Compound & Symmetry & Case & Theory & Result \\
\hline
Rh8Zn5B4 & Cmmm & (130) surface, ending in Zn over Rh and, on the other side, ending in Zn over B & DFT (r2SCAN) & mean surface energy γ 1.88 J/m2; mean surface stress (f_xx + f_yy)/2 (tension positive) 1.5 N/m \\
(110)-oriented cubic In2O3 surface & - & InO2 termination above In2O2 and, on the other side, In termination above 3 O & DFT (r2SCAN) & mean surface energy γ 1.34 J/m2; offset of occupied surface levels above the VB edge 0.32 eV; mean surface stress (f_xx + f_yy)/2 (tension positive) 1.3 N/m \\